DFT results

Crystal, Symmetry, Case, Theory, Remark, Result
amorphous In-Ga-Zn oxide (In:Ga:Zn = 1:2:1), -, "O atom (bonded to 2 In and 1 Ga; 2.81 Å from the defect) at an O vacancy holding one H (charge +1; as H on metal; the missing O was bonded to 2 In and 1 Ga; nearest metals In at 2.0 Å, In at 2.1 Å, Ga at 3.0 Å, In at 3.3 Å and Zn at 3.3 Å)", LAK on r2SCAN geometries, such values missed their lab check; a learned potential made the glass, quadrupole coupling C_Q of ¹⁷O 2.97 MHz
gaseous Ag(N2), -, name: (dinitrogen)silver, ωB97M-V without VV10//ωB97X-D3(BJ), -, dipole moment 0.29 D
gas-phase dissociative ionization e⁻ + Cu(NHMe) → Cu + NHMe⁺ (rearranged) + 2 e⁻, -, -, PBE0-D3(BJ)//ωB97X-D3(BJ), not checked against measurements, thermochemical threshold energy at 0 K 8.08 eV
single Cl-for-O substitution in an amorphous InGaZnO4 model obtained by cooling at 270 K ps⁻¹, -, "charge +1, as a chloride ion, with Cl bonded to Ga at 2.21 Å, In at 2.57 Å, In at 2.65 Å", r²SCAN, a learned potential made the glass, "highest harmonic wavenumber of the defect's atoms, with the host held 317 cm-1; Bader charge of that Cl -0.59 e"
amorphous In-Ga-Zn oxide (In:Ga:Zn = 2:1:1), -, "O atom (bonded to 3 In and 1 Zn; to 2 In and 1 Zn without the defect; 3.70 Å from the defect) at an O vacancy (charge +2; the missing O was bonded to 1 In, 1 Ga and 1 Zn; nearest metals Ga at 2.1 Å, Zn at 2.1 Å, In at 2.3 Å, In at 3.7 Å and In at 3.8 Å)", HSE06 on r2SCAN geometries, such values missed their lab check; a learned potential made the glass, quadrupole coupling C_Q of ¹⁷O 5.11 MHz
N on O's site in amorphous In-Ga-Zn oxide (In:Ga:Zn = 1:4:1), -, "at an O site originally bonded to Ga at 1.88 Å, Ga at 1.89 Å, Ga at 2.00 Å", HSE, "a learned potential made the glass; not checked against measurements, and a related check on crystals missed; a single hole may be bound too weakly; one site in one model; may include the glass's own relaxation", transition level below conduction band (0/-1) 1.64 eV; transition level above valence band (0/-1) 1.38 eV
a free-standing (111) film of 3 cation layers cut from polar orthorhombic (Pca21) ZrO2, -, "polar axis c, bare", PBEsol on r2SCAN+rVV10 geometries, not checked against measurements; includes the effect of the field from its faces' net charge, "excess energy per surface area (mean of both faces, relative to the crystal) 1.232 J/m²; energy relative to the bulk monoclinic (P21/c) phase 638.9 meV per cation"
SiBrCl3* on Si-terminated Mo5Si3(110), -, -, detailed balance with unit sticking on r2SCAN+rVV10//rev-vdW-DF2, the same calculation in rev-vdW-DF2 missed its lab check on binding energies, log10 of the desorption rate constant in s⁻¹ (200 °C) 12.2; log10 of the desorption rate constant in s⁻¹ (300 °C) 12.8; log10 of the desorption rate constant in s⁻¹ (400 °C) 13.3
a Si dangling bond (backed by two Si and one O) near the interface of HfO2/SiO2 on Si(001), -, "0.5 Å into the Si from interface 4, the lower (001) face of Si against SiO2, total charge 0, reaction: Si-H + NH3 → Si-NH2 + H2", RPBE, one path at one site in one model; not checked against measurements, energy of the initial state relative to the neutral passivated site alone and NH3 in the gas -0.77 eV; energy of the transition state relative to the neutral passivated site alone and NH3 in the gas 1.74 eV
MoSi2 (moly disilicide), No. 139, Li_Mo, r²SCAN, not checked against measurements; may not be converged with the cell's size, solution energy (against bulk Li and bulk Mo) 2.93 eV
Ti6Si2B, No. 189, r2SCAN structure, r2SCAN + Boltzmann transport with a constant relaxation time, this method missed its lab check on Hall coefficients for a constant mean free path; so anisotropic that a polycrystal's value can lie far from the mean, ordinary weak-field Hall coefficient at 295 K (negative if electron-like) (field along a) 1.81 ×10⁻¹⁰ m³/C; ordinary weak-field Hall coefficient at 295 K (negative if electron-like) (field along c) 8.87 ×10⁻¹⁰ m³/C; ordinary weak-field Hall coefficient at 295 K (negative if electron-like) (averaged over directions) 4.16 ×10⁻¹⁰ m³/C
gaseous Ni(NH2)2, -, name: diamidonickel, PBE0-D3(BJ)//ωB97X-D3(BJ), not checked against measurements; a structure keeps a stray imaginary mode, adiabatic electron affinity 1.10 eV; anion vertical detachment energy 1.09 eV
dissociation of adsorbed CH into adsorbed C and H atoms on the N/Ti-terminated TiN(100) surface, -, -, harmonic transition-state theory on RPBE//rev-vdW-DF2, -, "log10 of the forward rate constant in s⁻¹ (200 °C) -1.0; log10 of the forward rate constant in s⁻¹ (300 °C) 1.6; log10 of the forward rate constant in s⁻¹ (400 °C) 3.4; log10 of the backward rate constant in s⁻¹ (300 °C, per site at unit coverages) 9.0"
C2H4/Ir(211), -, -, RPBE//rev-vdW-DF2, the same calculation in rev-vdW-DF2 missed its lab check on binding energies, harmonic free energy of adsorption at 10 Pa (200 °C) -0.11 eV; harmonic free energy of adsorption at 10 Pa (300 °C) 0.14 eV; harmonic free energy of adsorption at 10 Pa (400 °C) 0.38 eV
monoclinic HfO2, P21/c, "Ru on Hf's site, net spin 3 μB at charge +1 and 2 μB at charge 0", HISS, "the host also self-traps holes; such barriers missed their lab check, and real ones can be far lower", classical capture barrier from the configuration-coordinate curves (hole capture at charge 0) 0.44 eV; Marcus capture barrier (hole capture at charge 0) 0.36 eV
noncrystalline SiO2 surface with 4.1 OH per 100 Å², -, "etch step (*O)Si(OH)3 + H3PO4(g) → *OH + Si(OH)3(OPO(OH)2)(g) (H3PO4 breaking the last Si-O back bond; once the site has reacted with 2 H2O), at the Si that starts bonded to O at 1.61, O at 1.61, O at 1.63 and O at 1.65 Å, whose 1.63 Å bond breaks, 1.45 nm² cell", transition-state theory on HSE06-D3(BJ)//r2SCAN+rVV10 with a ωB97M-V cluster correction, "r2SCAN+rVV10 missed its lab check on barriers; a higher saddle may lie on the way; one patch of a glass that a learned potential made; one site of one small amorphous model; the products lie above the transition state; the surface is metastable, as it has a lower form", "log10 of the rate of crossing the barrier in s⁻¹ (from the gas at 1 Torr, per free site, 600 °C) -4.8; log10 of the rate constant of crossing the barrier in s⁻¹ (from the adsorbed state, 25 °C) -21.2; log10 of the rate constant of crossing the barrier in s⁻¹ (from the adsorbed state, 250 °C) -7.5; log10 of the rate constant of crossing the barrier in s⁻¹ (from the adsorbed state, 600 °C) -0.2"
gas-phase protolysis Mo(CH2CHCH2)Cp(CO)2 + N2H4 → Mo(NH2NH)Cp(CO)2 + CH3CHCH2, -, -, transition-state theory with Eckart tunneling on ωB97M-V//ωB97X-D3(BJ), this method missed its lab check on rates, "log10 of the rate constant in cm³ molecule⁻¹ s⁻¹ (100 °C, high-pressure limit) -30.7; log10 of the rate constant in cm³ molecule⁻¹ s⁻¹ (200 °C, high-pressure limit) -27.2; log10 of the rate constant in cm³ molecule⁻¹ s⁻¹ (300 °C, high-pressure limit) -25.0; log10 of the rate constant in cm³ molecule⁻¹ s⁻¹ (400 °C, high-pressure limit) -23.3"
one Pt atom on a freestanding ML h-BN membrane with a single N-site vacancy (V_N), -, -, RPBE on r2SCAN+rVV10 geometries, not checked against measurements; leaving the opening costs more, barrier to pass through the sheet from where it lands (from above) 4.14 eV; barrier to pass through the sheet from where it lands (from below) 4.14 eV
Ni(CH3N(CH3)CH2C(CH3)O) adsorbed on Si-terminated NiSi2(111), -, -, r2SCAN+rVV10//rev-vdW-DF2, the same calculation in rev-vdW-DF2 missed its lab check, "formation energy (against Ni(s), CH4(g), H2O(g), NH3(g) and H2(g)) 3.67 eV"
bare Mo(110), -, "reaction MoCl5 → MoCl4* + Cl* at a full inhibitor layer of C6H6 (bound by C6H6 → C6H5* + ½ H2; 2.6 per nm²), less one molecule per cell,, 1.54 nm² cell, gas at 10 Pa", transition-state theory on r2SCAN+rVV10, "not checked against measurements; no saddle was found; the product can fall back, so it assumes a further step that takes 1 s; the products lie above the transition state; with estimated vibrations", "log10 of the net rate per site in s⁻¹, ignoring competing reactions (250 °C) -2.4; log10 of the net rate per site in s⁻¹, ignoring competing reactions (400 °C) -1.9; log10 of the net rate per site in s⁻¹, ignoring competing reactions (550 °C) -1.6"
otherwise hydrogen-covered silicon (110) face, -, "band of the umbrella of GeH3 bonded to Si (one mode per cell) at the reacting site before the step GeH3* → GeH* + H2(g) (at two bonded surface atoms (Si-GeH3 and Si-H)), 1.3 nm² cell", GGA-PBEsol, "not checked against measurements; rough, from few k-points", "infrared intensity (per cell, summed over both in-plane directions) 150 km/mol"
AlBrCl3 adsorbed on the Al/Sc-terminated Al3Sc(111) surface, -, -, optB88-vdW//rev-vdW-DF2, the same calculation in rev-vdW-DF2 missed its lab check, "formation energy (against Al(s), HBr(g), HCl(g) and H2(g)) -6.44 eV"
an O vacancy with added 2 F near the interface of amorphous Al2O3 on amorphous In3GaZn2O8, -, 6.7 Å into the amorphous In3GaZn2O8 from interface 2, HSE, one site in one model; the defect moves or rebonds away from this site; a lower structure may be missing; not checked against measurements, binding energy (positive if bound) relative to 2 free F atoms (Fermi level at the VBM of amorphous In3GaZn2O8) 2.76 eV; binding energy (positive if bound) relative to 2 free F atoms (Fermi level at mid-gap of amorphous In3GaZn2O8) 5.02 eV; binding energy (positive if bound) relative to 2 free F atoms (Fermi level at the CBM of amorphous In3GaZn2O8) 7.29 eV
Pt, Fm-3m, extrinsic stacking fault on (111), PBEsol on r2SCAN geometries, not checked against measurements, fault energy 322 mJ/m²
the gas-phase reaction Ge(NEt2)4 + NH3 → Ge(NH2)(NEt2)3 + HNEt2, -, -, ωB97M(2)//PBE0-D3(BJ), not checked against measurements, reaction enthalpy at 298 K -0.5 kJ/mol
free pair of neutral selenium and cadmium atoms, -, "lowest electronic state found, relative to the separate atoms", scalar-relativistic Hartree-Fock, not checked against measurements, interaction energy (0.3 Å apart) 9905.6 eV; interaction energy (0.35 Å apart) 6676.3 eV; interaction energy (0.4 Å apart) 4729.7 eV; interaction energy (0.45 Å apart) 3346.4 eV; interaction energy (0.5 Å apart) 2389.7 eV; interaction energy (0.6 Å apart) 1324.1 eV
amorphous In-Ga-Zn oxide (In:Ga:Zn = 5:1:3), -, "In atom (bonded to 5 O at 2.09 to 2.18 Å), defect-free, quenched sample 3", r2SCAN with semicore states, "such values missed their lab check, which had only other elements; a learned potential made the glass", quadrupole coupling C_Q of ¹¹⁵In 284 MHz
"Si0.5Ge0.5(100)-(2×1), with one H on each dimer atom", -, "C atom (in C4H12HfO4; bonded to 3 H and O; C-O 1.40 Å; one of 3 alike) of reacted Hf(OMe)4 (inserted into a surface Ge-Si bond), coverage 0.82 per nm²", r2SCAN+rVV10, one random arrangement of the alloy; other products may be lower, shortest bond length C-H 1.09 Å; longest bond length C-H 1.10 Å; height above the adsorbate-free surface's top heavy atom 3.0 Å
the gas-phase dissociation SiH3(StBu) → SiH2(StBu) + H, -, -, r2SCAN-D4//ωB97X-D3(BJ), not checked against measurements, bond dissociation energy at 0 K 3.57 eV
H adatom on the Si-terminated CoSi2(111) surface, -, "2.0 H atoms/nm², most stable site", rev-vdW-DF2, -, height of H above the clean surface's top atoms 0.86 Å; distance from H to the nearest Co 1.61 Å; distance from H to the nearest Si 1.73 Å; Bader charge of H -0.38 e
reaction of NbBr5 with CH3OH to form Nb(CH3O)Br4 and HBr in the gas phase, -, -, r2SCAN-D4//ωB97X-D3(BJ), the same calculation in ωB97M-V missed its lab check on transition metals' reaction enthalpies, reaction enthalpy at 298 K -41.3 kJ/mol
reactant complex of the gas-phase reaction HfCpCl3 + SiH(NH2)3 → HfHCl3 + Si(NH2)3(cyclo[CHCHCHCHCH]), -, singlet; second reactant: a molecular model of a hydride on nitride; surface modeled: silicon nitride, ωB97X-D3(BJ), -, Si-C distance (bond that the reaction forms) 4.33 Å; Si-C Mayer bond order (bond that the reaction forms) 0.00